Simulation summary

Calculations on the reaction Si-H* + RuCp2 → Si-Ru(C5H5)* + CpH (RuCp2 = bis(cyclopentadienyl)ruthenium) on (101) face of α-cristobalite (SiO$_{2}$) bearing 4.9 silicon–hydrogen bonds per square nanometer (1.63 nm² cell, gas at 10 Pa) with transition-state theory on HSE06-D3(BJ)//r2SCAN+rVV10 (remark: not checked against measurements) yield a −k$_{B}$ d ln k$_{des}$/d(1/T) of the gaseous product at 250 °C of 0.60 eV and a lg(k$_{des}$/s⁻¹) for gaseous product desorption, T = 250 °C of 11.2.
With transition-state theory on optB88-vdW//r2SCAN+rVV10, we obtain for the reaction C2H5S* + H2O → EtSH + OH* at a full inhibitor layer of ethanethiol (bound by EtSH + OH* → C2H5S* + H2O; 3.3 per nm²) on amorphous HfO$_{2}$ surface bearing 6.7 OH groups per nm² (1.19 nm² cell, gas at 10 Pa) (remark: r2SCAN+rVV10 missed its lab check on layers' densities and losses; one patch of a glass that a learned potential made; the reference surface relaxed to a lower form) a −k$_{B}$ d ln k$_{des}$/d(1/T) of the gaseous product at 250 °C of 0.64 eV and a lg(k$_{des}$/s⁻¹) for gaseous product desorption, T = 250 °C of 11.0.
With transition-state theory on rev-vdW-DF2//r2SCAN+rVV10, we obtain for the reaction Ru(cymene)(chd·H)* + H2 → RuH(cymene)* + chd·H2 on hydroxylated monoclinic ZrO2(-111), with 4.5 bridging OH per nm², carrying the product of O-H* + Ru(cymene)(chd) → O-Ru(cymene)(chd·H)* (1.33 nm² cell, gas at 10 Pa) (remark: not checked against measurements) a −k$_{B}$ d ln k$_{des}$/d(1/T) of the gaseous product at 250 °C of 0.84 eV and a lg(k$_{des}$/s⁻¹) for gaseous product desorption, T = 250 °C of 10.1.
Calculations on the reaction C4H10O3P* + H2 → BuPO3H2 + H* at a full inhibitor layer of butylphosphonic acid (bound by BuPO3H2 + OH* → PC4H10O3* + H2O; 1.4 per nm²) on a-WO$_{3}$ surface (4.1 OH nm⁻²) representing the native oxide of tungsten (1.46 nm² cell, gas at 10 Pa) with transition-state theory on rev-vdW-DF2//r2SCAN+rVV10 (remark: r2SCAN+rVV10 missed its lab check on layers' densities and losses; one patch of a glass that a learned potential made; other bonds change too) yield a −k$_{B}$ d ln k$_{des}$/d(1/T) of the gaseous product at 250 °C of 0.92 eV and a lg(k$_{des}$/s⁻¹) for gaseous product desorption, T = 250 °C of 11.7.